Computed values

According to RPBE//r2SCAN+rVV10, the etch step (*NH)SiF(CH3)2 + HCl(g) → *NH2 + SiClF(CH3)2(g) (HCl breaking the last Si-N back bond) on hydroxylated α-cristobalite SiO2(101) (4.9 OH/nm², single silanols) (in-plane cell area of 1.63 nm²) (remark: r2SCAN+rVV10 missed its lab check on barriers; a higher saddle may lie on the way; the saddle covers only a later part of the step; the saddle covers only part of the step) has a reverse barrier (from the adsorbed products) of 0.89 eV.